{"formula": "Cs2MgI4", "sg": "#139", "case": "neutral vacant cesium site (Va_{Cs}), 35-atom cell, from the pure elements", "xc": "PET-OMat-S (machine-learned potential)", "formation energy E_f [eV]": 3.23}
{"formula": "KMnCl3", "sg": "#11", "case": "(001) slab, 8.0 Å film", "xc": "EV93", "remark": "not the ground state", "magnetic moment per atom [Bohr magnetons per atom]": 1.00}
{"formula": "KCdFBr2", "sg": "#11", "xc": "DFT-PBEsol", "cell volume per atom [Å³/atom]": 27.9}
{"formula": "Hf3Pd4Bi2Sb2", "sg": "#42", "case": "neutral vacant antimony site (Va_{Sb}), 33-atom cell, from the pure elements", "xc": "TM", "remark": "doubtful: it includes the strain energy of another functional's geometry", "formation energy E_f [eV]": 4.68}
{"formula": "TiWMoAl", "sg": "F-43m", "case": "neutral Al vacancy, 32-atom cell", "xc": "DFT-PBEsol", "density of states within about 0.4 eV of the Fermi energy [states/eV per atom]": 0.701}
{"formula": "Pt2AsN3", "sg": "#4", "xc": "PET-OMAD-S (machine-learned potential)", "Debye temperature (elastic) [K]": 363.4}
{"formula": "ScNi4Au", "sg": "#216", "case": "neutral vacant nickel site (Va_{Ni}), 24-atom cell", "xc": "DFT-r2SCAN", "density of states within about 0.4 eV of the Fermi energy [states/eV per atom]": 0.874, "near-EF spin polarization [%]": -43.50, "total spin magnetic moment of the cell [μB]": 5.056, "largest atomic spin magnetic moment [μB]": 0.479}
{"formula": "Ti5Ge3", "sg": "#162", "case": "bismuth atom occupying a germanium lattice site (Bi_{Ge}), 1 in 18", "xc": "DFT-PBEsol", "substitution energy [eV]": 1.92}
{"formula": "MnHfSb2", "sg": "#164", "case": "(10-10) slab, 6.9 Å film", "xc": "DFT-PBEsol", "density of states within about 0.2 eV of the Fermi energy [states/eV per atom]": 0.637, "near-EF spin polarization [%]": -3.22, "largest atomic spin magnetic moment [μB]": 3.458}
{"formula": "CaCu8As4", "sg": "I4/m", "case": "(101) surface, 3.6 Å film", "xc": "DFT-HSE06", "WF [eV]": 4.78}
{"formula": "Pt6Ni5Al", "sg": "#12", "case": "(100) slab, 19.4 Å film", "xc": "DFT-HSE06", "remark": "doubtful", "WF [eV]": 4.70}
{"formula": "Ni3AsS", "sg": "#26", "case": "(010) slab, 12.9 Å film", "xc": "DFT-HSE06", "calculated electronic band gap [eV]": 0.00}